Simulation summary

We ran GGA-PBEsol on the hexagonal CdPb(11$\bar{2}$0) surface in P$\bar{6}$m2 (10.2 Å slab) and found that its workfunction is 3.8 eV.
We ran r²SCAN on the (010) surface of PtGe2 in Pnnm (15.5 Å film) and found that its workfunction is 4.7 eV.